DFT-r2SCAN gives MnIr3 in I4/mmm, #139 a largest spin moment within a sphere of 3.51 μB.
DFT-r2SCAN gives Ca2InOsO6 in P21/c, #14 a largest spin moment within a sphere of 1.38 μB and a best other order less best altermagnet of -2.1 meV per magnetic atom.
DFT-r2SCAN gives CsRu(SO4)2 in C2/m, #12 a largest spin moment within a sphere of 0.61 μB.
DFT-r2SCAN gives Y7Co2Bi2 in Imm2 a largest spin moment within a sphere of 1.37 μB and a best other order less best altermagnet of -8.8 meV per magnetic atom.